crystal, symmetry, theory, volumetric mass density [g/cm3]
Cs9GaO4, "I4/mcm, No. 140", r2SCAN+rVV10, 2.96
BaCuMnS3, "Cmcm, No. 63", r²SCAN, 4.73
NaZn(BH4)3, P21/c, r²SCAN, 1.36
Ta8Co, "I4/mmm, No. 139", r²SCAN, 16.1